* LiSr2CuP2 (Pmmn): r2SCAN (remark: without LO-TO splitting) highest phonon wavenumber at q = 0 (without LO–TO splitting) 448 cm-1
* Sr3Ga3Si2AsO14 (P321): PBEsol mass per unit volume 4.73 g/cm3